Calculated properties

Crystal	Symmetry	Case	Functional	Remark	Substitution energy [eV]
CuLa3SiS7	P6_3	arsenic on the sulfur site (As_S) (site 3 of 3), on 1 of 28 sublattice sites	DFT-r2SCAN	-	2.8
Cd2Zn2S3Se	Fmm2	As substituting for S (site 2 of 2), 1 in 12	r2SCAN+D3(BJ)-ATM	doubtful: it includes the strain energy of another functional's geometry	2.4
Pt2Se3Te	C2/m	antimony on the platinum site (Sb_Pt) (next to 5 Se and 1 Te), on 1 of 12 sublattice sites	DFT-r2SCAN	doubtful: it includes the strain energy of another functional's geometry	0.9
Au2Pt3	P-3m1	cadmium on the gold site (Cd_Au), on 1 of 14 sublattice sites	DFT-PBEsol	-	-1.0